* Sn<sub>3</sub>GeO<sub>8</sub> in #71, indium-on-tin substitution (InSn) (site 2 of 2), 1 in every 6 substituted: DFT (PBEsol) ΔE<sub>sub</sub> 2.32 eV